DFT results

PtCuSe4 (space group C2/m, No. 12) by r²SCAN+rVV10 -> interband ε2 (0.5 eV) 63, interband ε2 (0.75 eV) 54, interband ε2 (1 eV) 41, interband ε2 (1.25 eV) 37, interband ε2 (1.5 eV) 31, interband ε2 (2 eV) 23
CdSb2F12 (space group P-1) by r²SCAN+rVV10 -> field gradient Vzz (Cd) 2.11 ×10²¹ V/m², field gradient's asymmetry (Cd) 0.87, field gradient Vzz (Sb) 4.36 ×10²¹ V/m², field gradient's asymmetry (Sb) 0.22, quadrupole coupling size (Sb) 57.3 MHz, highest NQR line (Sb) 17.0 MHz